Simulation summary

With HSE06+SOC, we obtain for conduction electrons in ordered Ga₀.₈Al₀.₂Sb (space group R3m, no. 160) a 900 K Seebeck coefficient when doped to 1e+18 carriers per cubic centimeter of -519 μV/K, a 900 K Seebeck coefficient when doped to 1e+19 carriers per cubic centimeter of -352 μV/K and a 900 K Seebeck coefficient when doped to 1e+20 carriers per cubic centimeter of -193 μV/K.
With r²SCAN+SOC, we obtain for conduction electrons in CaSn₄Te₅ (space group I4/mmm, no. 139) (remark: The undoped crystal's own electrons and holes change the coefficient by 10 μV/K or more up to 10¹⁹ per cm³ at 600 K and up to 10²⁰ at 900 K, and the second set's often at heavier doping and lower temperature too. Those values, of which some even have their sign reversed, hang on the gap, and on giving electrons and holes the same relaxation time. r2SCAN usually makes a gap too narrow. HSE06 gives these bands a gap of 0.32 eV) a 900 K Seebeck coefficient when doped to 1e+18 carriers per cubic centimeter of 73 μV/K, a 900 K Seebeck coefficient when doped to 1e+19 carriers per cubic centimeter of -36 μV/K, a 900 K Seebeck coefficient when doped to 1e+20 carriers per cubic centimeter of -230 μV/K and a 900 K Seebeck coefficient when doped to 1e+21 carriers per cubic centimeter of -141 μV/K.
With r²SCAN+SOC, we obtain for conduction electrons in ordered CdSe₀.₂S₀.₈ (space group R3m, no. 160) a 900 K Seebeck coefficient when doped to 1e+18 carriers per cubic centimeter of -398 μV/K, a 900 K Seebeck coefficient when doped to 1e+19 carriers per cubic centimeter of -211 μV/K and a 900 K Seebeck coefficient when doped to 1e+20 carriers per cubic centimeter of -75 μV/K.
With HSE06+SOC, we obtain for hole transport in LiBaPO₄ (space group P31c, no. 159) a 900 K Seebeck coefficient when doped to 1e+18 carriers per cubic centimeter of 821 μV/K, a 900 K Seebeck coefficient when doped to 1e+19 carriers per cubic centimeter of 623 μV/K, a 900 K Seebeck coefficient when doped to 1e+20 carriers per cubic centimeter of 425 μV/K and a 900 K Seebeck coefficient when doped to 1e+21 carriers per cubic centimeter of 230 μV/K.
Calculations on holes in Sr2ZnP2 (space group Cmc21) with HSE06+SOC yield a 900 K Seebeck coefficient when doped to 1e+18 carriers per cubic centimeter of 627 μV/K, a 900 K Seebeck coefficient when doped to 1e+19 carriers per cubic centimeter of 430 μV/K, a 900 K Seebeck coefficient when doped to 1e+20 carriers per cubic centimeter of 247 μV/K and a 900 K Seebeck coefficient when doped to 1e+21 carriers per cubic centimeter of 108 μV/K.
With r²SCAN+SOC, we obtain for hole transport in Sc₃AlO₆ (space group R3̄, no. 148) a 900 K Seebeck coefficient when doped to 1e+18 carriers per cubic centimeter of 845 μV/K, a 900 K Seebeck coefficient when doped to 1e+19 carriers per cubic centimeter of 647 μV/K, a 900 K Seebeck coefficient when doped to 1e+20 carriers per cubic centimeter of 448 μV/K and a 900 K Seebeck coefficient when doped to 1e+21 carriers per cubic centimeter of 251 μV/K.
Calculations on conduction electrons in K₂PdAs₂ (space group Cmcm, no. 63) with r²SCAN+SOC (remark: The undoped crystal's own electrons and holes change the coefficient by 10 μV/K or more up to 10¹⁸ per cm³ at 600 K and up to 10¹⁹ at 900 K, and the second set's often at heavier doping and lower temperature too. Those values hang on the gap, and on giving electrons and holes the same relaxation time. r2SCAN usually makes a gap too narrow. HSE06 gives these bands a gap of 1.53 eV) yield a 900 K Seebeck coefficient when doped to 1e+18 carriers per cubic centimeter of -2 μV/K, a 900 K Seebeck coefficient when doped to 1e+19 carriers per cubic centimeter of -406 μV/K, a 900 K Seebeck coefficient when doped to 1e+20 carriers per cubic centimeter of -384 μV/K and a 900 K Seebeck coefficient when doped to 1e+21 carriers per cubic centimeter of -194 μV/K.
With HSE06+SOC, we obtain for conduction electrons in Ca₂Ag₃AsO₆ (space group C2/m, no. 12) a 900 K Seebeck coefficient when doped to 1e+18 carriers per cubic centimeter of -557 μV/K, a 900 K Seebeck coefficient when doped to 1e+19 carriers per cubic centimeter of -360 μV/K and a 900 K Seebeck coefficient when doped to 1e+20 carriers per cubic centimeter of -176 μV/K.
With r²SCAN+SOC, we obtain for conduction electrons in Sr₂ZnPN (space group P2₁/m, no. 11) (remark: The undoped crystal's own electrons and holes change the coefficient by 10 μV/K or more up to 10¹⁸ per cm³ at 900 K, and the second set's often at heavier doping and lower temperature too. Those values hang on the gap, and on giving electrons and holes the same relaxation time. r2SCAN usually makes a gap too narrow. HSE06 gives these bands a gap of 1.69 eV) a 900 K Seebeck coefficient when doped to 1e+18 carriers per cubic centimeter of -674 μV/K, a 900 K Seebeck coefficient when doped to 1e+19 carriers per cubic centimeter of -520 μV/K, a 900 K Seebeck coefficient when doped to 1e+20 carriers per cubic centimeter of -324 μV/K and a 900 K Seebeck coefficient when doped to 1e+21 carriers per cubic centimeter of -137 μV/K.
With r²SCAN+SOC, we obtain for conduction electrons in PtSnSe₄ (space group C2/m, no. 12) (remark: The undoped crystal's own electrons and holes change the coefficient by 10 μV/K or more up to 10¹⁸ per cm³ at 600 K and up to 10¹⁹ at 900 K, and the second set's often at heavier doping and lower temperature too. Those values hang on the gap, and on giving electrons and holes the same relaxation time. r2SCAN usually makes a gap too narrow. HSE06 gives these bands a gap of 0.99 eV) a 900 K Seebeck coefficient when doped to 1e+18 carriers per cubic centimeter of -92 μV/K, a 900 K Seebeck coefficient when doped to 1e+19 carriers per cubic centimeter of -499 μV/K, a 900 K Seebeck coefficient when doped to 1e+20 carriers per cubic centimeter of -364 μV/K and a 900 K Seebeck coefficient when doped to 1e+21 carriers per cubic centimeter of -176 μV/K.
With HSE06+SOC, we obtain for conduction electrons in ordered RuSe₀.₅S₁.₅ (space group P2₁, no. 4) a 900 K Seebeck coefficient when doped to 1e+18 carriers per cubic centimeter of -512 μV/K, a 900 K Seebeck coefficient when doped to 1e+19 carriers per cubic centimeter of -316 μV/K and a 900 K Seebeck coefficient when doped to 1e+20 carriers per cubic centimeter of -139 μV/K.
With r²SCAN+SOC, we obtain for conduction electrons in HfCuSiAs (space group P4/nmm, no. 129) (remark: The undoped crystal's own electrons and holes change the coefficient by 10 μV/K or more up to 10²¹ per cm³ at 300 K, up to 10²¹ at 600 K and up to 10²¹ at 900 K, and the second set's often at heavier doping and lower temperature too. Those values hang on the overlap, and on giving electrons and holes the same relaxation time. r2SCAN can close a real gap) a 900 K Seebeck coefficient when doped to 1e+18 carriers per cubic centimeter of -18 μV/K, a 900 K Seebeck coefficient when doped to 1e+19 carriers per cubic centimeter of -18 μV/K, a 900 K Seebeck coefficient when doped to 1e+20 carriers per cubic centimeter of -18 μV/K and a 900 K Seebeck coefficient when doped to 1e+21 carriers per cubic centimeter of -14 μV/K.
With r²SCAN+SOC, we obtain for holes in marcasite-type RuP2 (space group Pnnm) (remark: The undoped crystal's own electrons and holes change the coefficient by 10 μV/K or more up to 10¹⁸ per cm³ at 600 K and up to 10¹⁹ at 900 K, and the second set's often at heavier doping and lower temperature too. Those values hang on the gap, and on giving electrons and holes the same relaxation time. r2SCAN usually makes a gap too narrow. HSE06 gives these bands a gap of 1.05 eV) a 900 K Seebeck coefficient when doped to 1e+18 carriers per cubic centimeter of 142 μV/K, a 900 K Seebeck coefficient when doped to 1e+19 carriers per cubic centimeter of 396 μV/K, a 900 K Seebeck coefficient when doped to 1e+20 carriers per cubic centimeter of 338 μV/K and a 900 K Seebeck coefficient when doped to 1e+21 carriers per cubic centimeter of 177 μV/K.
Calculations on hole transport in ordered Ba₀.₅Sr₀.₅CuSF (space group P4mm, no. 99) with HSE06+SOC yield a 900 K Seebeck coefficient when doped to 1e+18 carriers per cubic centimeter of 735 μV/K, a 900 K Seebeck coefficient when doped to 1e+19 carriers per cubic centimeter of 536 μV/K, a 900 K Seebeck coefficient when doped to 1e+20 carriers per cubic centimeter of 338 μV/K and a 900 K Seebeck coefficient when doped to 1e+21 carriers per cubic centimeter of 142 μV/K.
Calculations on conduction electrons in CaHgSn (space group P6₃mc, no. 186) with r²SCAN+SOC (remark: The undoped crystal's own electrons and holes change the coefficient by 10 μV/K or more up to 10²¹ per cm³ at 300 K, up to 10²¹ at 600 K and up to 10²¹ at 900 K, and the second set's often at heavier doping and lower temperature too. Those values hang on the overlap, and on giving electrons and holes the same relaxation time. r2SCAN can close a real gap. HSE06 gives these bands no gap) yield a 900 K Seebeck coefficient when doped to 1e+18 carriers per cubic centimeter of -64 μV/K, a 900 K Seebeck coefficient when doped to 1e+19 carriers per cubic centimeter of -65 μV/K, a 900 K Seebeck coefficient when doped to 1e+20 carriers per cubic centimeter of -75 μV/K and a 900 K Seebeck coefficient when doped to 1e+21 carriers per cubic centimeter of -90 μV/K.
Calculations on hole transport in CNAS (Ca₃Al₃NbSi₂O₁₄) with r²SCAN+SOC (remark: The holes are so heavy that they may hop rather than move in bands, which the calculation assumes) yield a 900 K Seebeck coefficient when doped to 1e+18 carriers per cubic centimeter of 854 μV/K, a 900 K Seebeck coefficient when doped to 1e+19 carriers per cubic centimeter of 656 μV/K, a 900 K Seebeck coefficient when doped to 1e+20 carriers per cubic centimeter of 457 μV/K and a 900 K Seebeck coefficient when doped to 1e+21 carriers per cubic centimeter of 259 μV/K.